{"compound": "hexagonal molybdenum monocarbide", "space_group": "P-6m2", "system": "Zn diffusion via vacancies, substituting for Mo, as a complex with a vacant Mo site", "method": "r2SCAN", "remark": "this method missed its lab check", "activation energy of diffusion at a fixed vacancy concentration [eV]": 2.11}
{"compound": "(010)-oriented β-Ga2O3 with a hydroxylated surface (terminal OH: 5.8 × 10¹⁴ cm⁻², bridging OH: 5.8 × 10¹⁴ cm⁻²)", "system": "S atom (in SH; bonded to H, and to Ga of the surface; accepting an H bond from O) of the adsorbed product of the step OH* + H2S → SH* + H2O, areal coverage of 0.73 per square nanometer", "method": "PBEsol ΔSCF on r2SCAN+rVV10 geometries", "remark": "not checked against measurements; the product may have lower forms", "E_B(S 2p3/2) − E_B(S 2p3/2 of S bonded to 2 H in gas-phase H2S) [eV]": -2.95}
{"compound": "amorphous In-Ga mixed oxide with a molar In-to-Ga ratio of 1:5", "system": "Ga atom (bonded to 4 O; 3.98 Å from the defect) at an O vacancy holding one H (charge -1; as H on metal; the missing O was bonded to 1 In and 2 Ga; nearest metals Ga at 1.8 Å, In at 2.1 Å, Ga at 2.1 Å, Ga at 3.4 Å and Ga at 3.6 Å)", "method": "r2SCAN", "remark": "not checked against measurements; a learned potential made the glass; metals trap two of the electrons, and in HSE06 such forms are almost never as stable as charge +1; without the cell's charged background, about 0.2 eV higher per unit of positive charge; with the core hole its sign may differ", "ΔE_B(Ga 1s, initial state) with respect to the pristine-film Ga average [eV]": -0.48, "initial-state Ga 1s core-level binding energy shift relative to the same atom in the defect-free structure [eV]": 0.02}
{"compound": "amorphous oxide with a metal composition of In:Ga:Zn = 1:3:6", "system": "Zn atom (bonded to 4 O; 3.33 Å from the defect) at interstitial H (charge +1; as a hydroxyl; nearest metals Zn at 2.5 Å, Ga at 2.7 Å, In at 2.8 Å, Zn at 3.0 Å and Zn at 3.1 Å)", "method": "r2SCAN", "remark": "not checked against measurements; a learned potential made the glass; without the cell's charged background, about 0.2 eV higher per unit of positive charge; with the core hole its sign may differ", "ΔE_B(Zn 1s, initial state) with respect to the pristine-film Zn average [eV]": 0.22, "initial-state Zn 1s core-level binding energy shift relative to the same atom in the defect-free structure [eV]": -0.07}
{"compound": "cubic nickel monoaluminide", "space_group": "Pm-3m", "system": "point defect Bi_Ni, Δμ_i ≤ 0 and vacancy E_f ≥ 0 as the only bounds on the rich limits, no limits from other compounds", "method": "RPBE on r2SCAN geometries", "remark": "not checked against measurements; may not be converged with the cell's size", "Bi impurity formation energy in the Ni-rich limit, referenced to bulk Bi [eV]": 5.09, "Bi impurity formation energy in the Al-rich limit, referenced to bulk Bi [eV]": 4.05}
{"compound": "c-CH(SiI3)CHCHCHCH adsorbed on HfSi(210) with Si termination (cell axes b < c < a)", "method": "RPBE//rev-vdW-DF2", "remark": "the same calculation in rev-vdW-DF2 missed its lab check", "ΔE_ads (negative for stable adsorption) [eV]": -0.62, "formation energy referenced to gas-phase HI, SiH4, CH4 and H2 [eV]": 4.25}
{"compound": "grain-boundary diffusion of Bi along the Σ11 (113)[1-10] symmetric tilt boundary of fcc Rh", "method": "r2SCAN", "remark": "this method missed its lab check", "E_a along [1-10], with any defect formation energy included [eV]": 2.30, "E_a along [33-2], with any defect formation energy included [eV]": 2.98, "activation energy difference relative to bulk diffusion, along the easiest direction [eV]": -0.88, "Q_gb,min − Q_bulk + E_seg [eV]": -1.39}
{"compound": "amorphous oxide with a metal composition of In:Ga:Zn = 2:1:3", "system": "In atom (bonded to 6 O; 3.69 Å from the defect) at two interstitial H from a split H2 (charge 0; as one H on metal and a hydroxyl; the metals nearest to either H are Zn at 1.7 Å, Zn at 1.8 Å, Zn at 2.2 Å, In at 2.6 Å and In at 2.8 Å)", "method": "r2SCAN", "remark": "not checked against measurements; a learned potential made the glass; with the core hole its sign may differ", "ΔE_B(In 1s, initial state) with respect to the pristine-film In average [eV]": -0.10, "initial-state In 1s core-level binding energy shift relative to the same atom in the defect-free structure [eV]": 0.04}
{"compound": "elementary step IrCl(CO)3* → IrCl(CO)2* + CO* over Ir(111) in the presence of 3.9 preadsorbed C2H5 species per nm²", "system": "lateral cell area: 1.03 nm²", "method": "rev-vdW-DF2", "remark": "this method missed its lab check on clean surfaces' barriers; the layer rearranges into a higher form than its reference, and a lower one may exist", "transition-state energy referenced to the vapour-phase reactant [eV]": -2.32, "coverage-induced shift of the transition-state energy from its clean-surface value, both relative to the gas phase [eV]": 0.99}
{"compound": "hexagonal La2O3", "space_group": "P-3m1", "system": "Zr on La's site, charge 0, spin 1/2, about Cs symmetry, nucleus: La with 7 O at 2.37 to 2.78 Å, 3.53 Å from the atom with the most spin, mean of 2 alike", "method": "r2SCAN on HSE06 geometries", "remark": "hardly checked against measurements for such a metal; this charge is never the stable one; the isotropic part lacks core polarization", "isotropic hyperfine constant a_iso of ¹³⁹La [MHz]": -11.9, "anisotropic HF constant b of ¹³⁹La (defined by A∥ = a + 2b) [MHz]": 1.14}
{"compound": "Ba,Mo-codoped polar orthorhombic ZrO2 (Pca2₁) with 3.12% Ba and 3.12% Mo on the cation sites", "system": "fully relaxed, single Zr30BaMoO64 SQS", "method": "r2SCAN+rVV10", "density (ρ) [g cm⁻³]": 6.021, "effective frequency of the polar phonons [cm-1]": 283}
{"compound": "otherwise clean InAs(111)B-2×2", "system": "reaction H* → H(g) (desorption of a radical) at a surface As adatom, a neighbouring As bears nothing, 1.92 nm² cell", "method": "r2SCAN+rVV10", "remark": "includes a rearrangement of the surface; the surface rearranged as it relaxed", "length of the As-H bond before it breaks [Å]": 1.53}